formula & system & method & remark & Fermi contact coupling of 75As at the atom carrying the most spin, charge state +2 [MHz] \\
\hline
an As vacancy with added 2 H near the interface of Al2O3 on Ga-terminated GaAs(001) & 1.7 Å into the GaAs from interface 1, the upper cation-terminated (001) face of GaAs against Al2O3 & HSE06 hybrid DFT & one site in one model; the passivant doesn't stay bonded at the defect; the defect moves or rebonds away from this site; its depth differs with its charge; this method missed its lab check & 321.1 \\